DFT results

PBE predicts that CsAgO (I4/mmm) (initially I4/m) has a formation energy per atom of -0.78 eV/atom.